r²SCAN predicts that BaSrHf2O6 (P4/mmm, No. 123) (uniaxial ε_[010] = +2%, ε⊥ = 0) has an effective mass of electrons of 0.49 mₑ.
GGA-PBE predicts that Sn3Ge3N8 (P-6, No. 174) (uniaxially strained by +2% along [1-100]) has an effective mass of electrons of 0.17 mₑ.
GGA-PBE predicts that Mg2CdZnO4 (P4mm, No. 99) has an effective mass of electrons of 0.24 mₑ.
rVV10 predicts that a sheet of Hf4SeS7 has an effective mass of electrons of 0.41 mₑ.
GGA-PBE gives rock-salt potassium bromide (Fm-3m, No. 225) an effective mass of electrons of 0.38 mₑ. As measured, KBr (Fm-3m) has an electron mass of 0.7 m_e (polaron mass, low temperature, cyclotron resonance).
GGA-PBEsol gives vacancy-ordered double perovskite cesium hexachlorotitanate (pressure: 1.5 GPa) an effective mass of electrons of 2.13 mₑ.
GGA-PBEsol gives β-K2SO4-type barium orthosilicate ((010)-plane biaxial strain: -0.75%) an effective mass of electrons of 0.56 mₑ.
GGA-PBE gives W2MoO9 (Cmmm) (+2% biaxial strain in the (001) plane, other dimensions held) (remark: doubtful: the gap is so narrow that the bands may be inverted) an effective mass of electrons of 0.24 mₑ.